{"compound": "Co2 Ir1 Ru1 Si8", "space_group": "Cmmm, #65", "method": "MACE-MPA-0 (machine-learned potential)", "remark": "doubtful: the cell and its end members may not have kept one structure", "mixing enthalpy with respect to Cmmm RuCo₃Si₈ and Cmmm RuIr₃Si₈ [meV/atom]": -2.348}